1. AlN, Co-on-Al substitution (Co_Al), charge -2, spin 1, about C1 symmetry, nucleus: N with 3 Al at 1.81 to 1.82 Å and 1 Co at 2.11 Å, 2.11 Å from the atom with the most spin: PBEsol on HSE06 geometries (remark: the sign means little, as η is near 1) ¹⁴N quadrupole coupling constant e²qQ/h -0.52 MHz